First-principles data

| compound | space group | system | theory | result |
|---|---|---|---|---|
| Eu₂AgSi₃ | Fddd, #70 | - | r2SCAN+U | Curie Weiss temperature -3.3 K |
| Cu₃SbSe₃ | Pnma, #62 | using the r²SCAN-relaxed structure | G₀W₀@r2SCAN, plus r2SCAN's shift by spin-orbit coupling | calculated least direct gap 1.40 eV |
| CsCaFe₂Cl₈ | C2/m, #12 | - | HSE06 hybrid DFT | sizes of the largest moments within atomic spheres (Fe) 4.07 μB; sizes of the largest moments within atomic spheres (Cl) 0.19 μB |
| K₄IrO₄ | C2/m, #12 | Mössbauer signal from 193Ir nuclei | r2SCAN meta-GGA | quadrupole splitting (Ir) 8.50 mm/s; field gradient Vzz (Ir) 55.1 ×10²¹ V/m²; field gradient's asymmetry (Ir) 0.01 |